Computed values

PBE+D3(BJ) predicts that Mo2S3Se (P3m1) (-0.5% uniaxial strain along [11-20]) has a strain energy of 0.335 meV per atom and a uniaxial stress σ (positive in tension) of -1.056 GPa. PET-OMat-S (machine-learned potential) gives Co2NiCu2 (P3m1) (-0.75% uniaxial strain along [0001]) a strain energy of 0.510 meV per atom and a uniaxial stress σ (positive in tension) of -1.945 GPa. PET-MAD-S 1.6 (machine-learned potential) predicts that GeSi$_{2}$C$_{2}$ (R3m, No. 160) (+0.8% (0001) biaxial strain) has a strain energy of 1.628 meV per atom and an average in-plane normal stress (+ tensile, − compressive) of 2.624 GPa. EAM (force field) predicts that Ni3Fe (R-3m) (-2.4% uniaxial strain along [0001]) has a strain energy of 5.927 meV per atom and a uniaxial stress σ (positive in tension) of -7.212 GPa. GGA-PBEsol gives Ti$_{3}$NbCo$_{8}$ (R3m, No. 160) (-1.5% (11-20) biaxial strain) a strain energy of 8.754 meV per atom and an average in-plane normal stress (+ tensile, − compressive) of -7.395 GPa. MACE-MPA-0 (machine-learned potential) gives GdCuSn (P6$_{3}$mc, No. 186) (+1% strain applied along the [1-100] axis) a strain energy of 0.792 meV per atom and a uniaxial stress σ (positive in tension) of 1.130 GPa. r²SCAN predicts that iron trigallide (P4$_{2}$/mnm, No. 136) (-1.2% (001) biaxial strain) has a strain energy of 3.192 meV per atom and an average in-plane normal stress (+ tensile, − compressive) of -2.576 GPa. RPBE+D3 gives In$_{3}$PAsSb (Cm, No. 8) (+2.4% (100) biaxial strain) a strain energy of 9.936 meV per atom and an average in-plane normal stress (+ tensile, − compressive) of 2.125 GPa. GGA-PBE predicts that Pb$_{3}$S$_{2}$Se (C2/m, No. 12) ([001], [010] shear strain component = +1.5%) has a strain energy of 0.379 meV per atom and a shear stress of 0.288 GPa. GFN1-xTB (tight binding) gives pseudobrookite-type magnesium dititanate (+1% (001) biaxial strain) a strain energy of 1.658 meV per atom and an average in-plane normal stress (+ tensile, − compressive) of 2.630 GPa. TPSS predicts that YSc$_{6}$N$_{7}$ (C2/m, No. 12) (-2% (010) biaxial strain) has a strain energy of 15.32 meV per atom and an average in-plane normal stress (+ tensile, − compressive) of -9.741 GPa. SevenNet-0 (machine-learned potential) gives Hf$_{3}$TiN$_{4}$ (Pm-3m, No. 221) (+1% (111) biaxial strain) a strain energy of 2.041 meV per atom and an average in-plane normal stress (+ tensile, − compressive) of 2.902 GPa. GFN1-xTB (tight binding) gives ScB$_{7}$N$_{8}$ (Cm, No. 8) (+3% strain applied along the [010] axis) a strain energy of 16.53 meV per atom and a uniaxial stress σ (positive in tension) of 19.11 GPa. Stillinger-Weber (force field) gives Cd4HgS2Te3 (Cm) (-2% biaxial strain in the (100) plane) a strain energy of 6.610 meV per atom and an average in-plane normal stress (+ tensile, − compressive) of -1.781 GPa. SevenNet-l3i5 (machine-learned potential) predicts that Sn$_{7}$Si$_{5}$ (P3m1, No. 156) (-2.4% strain applied along the [11-20] axis) has a strain energy of 2.376 meV per atom and a uniaxial stress σ (positive in tension) of -1.091 GPa. MACE-MPA-0 (machine-learned potential) predicts that GaAl$_{2}$Sb$_{3}$ (I-4m2, No. 119) (+0.5% strain applied along the [001] axis) has a strain energy of 0.105 meV per atom and a uniaxial stress σ (positive in tension) of 0.225 GPa. MACE-MPA-0+D3(BJ) (machine-learned potential) predicts that MgSn$_{7}$O$_{8}$ (I4mm, No. 107) ([100], [001] shear strain component = +1.8%) has a strain energy of 0.335 meV per atom and a shear stress of 0.332 GPa. MEAM (force field) predicts that nickel (-1.5% (001) biaxial strain) has a strain energy of 3.907 meV per atom and an average in-plane normal stress (+ tensile, − compressive) of -3.944 GPa. GFN1-xTB (tight binding) gives HfTi$_{5}$N$_{6}$ (P-1, No. 2) (+2.4% biaxial (100) strain at constant perpendicular cell length) a strain energy of 18.39 meV per atom and an average in-plane normal stress (+ tensile, − compressive) of 10.76 GPa. r²SCAN predicts that CuIn$_{5}$S$_{4}$Se$_{4}$ (Cmm2, No. 35) (-1.5% strain applied along the [010] axis) has a strain energy of 1.016 meV per atom and a uniaxial stress σ (positive in tension) of -0.777 GPa. rev-vdW-DF2 predicts that molybdenum trioxide (Cmcm, No. 63) ([100], [001] shear strain component = +1.2%) has a strain energy of 0.425 meV per atom and a shear stress of 0.907 GPa. GGA-PBE predicts that In$_{6}$Ga$_{2}$Te$_{7}$S (Amm2, No. 38) (+2% strain applied along the [100] axis) has a strain energy of 1.911 meV per atom and a uniaxial stress σ (positive in tension) of 0.988 GPa. GGA-PBEsol predicts that Sc$_{3}$InGaN$_{5}$ (I4mm, No. 107) (-1% strain applied along the [001] axis) has a strain energy of 1.059 meV per atom and a uniaxial stress σ (positive in tension) of -2.855 GPa. rigid-ion Morse (force field) gives Si$_{3}$GeO$_{8}$ (Pmmm, No. 47) (+0.5% strain applied along the [100] axis) a strain energy of 0.271 meV per atom and a uniaxial stress σ (positive in tension) of 2.024 GPa.